Calculated properties

Within r2SCAN meta-GGA, LiAsTeO6 (R3) is found to have a mass density of 4.84 g/cm3, an energy above the convex hull of competing phases of 15 meV/atom and an E_coh per atom of 4.00 eV atom⁻¹.
NpHfC2 (R-3m) was studied in r2SCAN meta-GGA, where its mass density equals 13.01 g/cm3, its energy above the convex hull of competing phases equals 56 meV/atom, its E_coh per atom equals 7.13 eV atom⁻¹ and its DOS at the Fermi level equals 0.39 per eV per atom.
Within r2SCAN meta-GGA, a (102)-oriented surface of Fe2Co (I4/mmm) is found to have a surface energy γ of 2.82 J/m2.
Within r2SCAN meta-GGA, KIrO4 (I41/a) is found to have a magnetic moment of 0.00 μB per atom.
Na2ZnO2 (P21/c) was studied in r2SCAN meta-GGA, where its mass density equals 3.68 g/cm3, its energy above the convex hull of competing phases equals -4 meV/atom and its E_coh per atom equals 3.40 eV atom⁻¹.
Zn7Be15Ga2Te24 (P1) was studied in r²SCANh, where its magnetic moment equals 0.00 μB per atom.
A neutral vacant manganese site in LuMnSi2 (C2/m) (Mn-rich) was studied in r2SCAN meta-GGA, where its formation energy equals 1.24 eV.
Within r2SCAN meta-GGA, Hf4C3O2 (P-3m1) is found to have a mass density of 10.92 g/cm3, an energy above the convex hull of competing phases of 137 meV/atom, an E_coh per atom of 7.85 eV atom⁻¹ and a DOS at the Fermi level of 0.08 per eV per atom.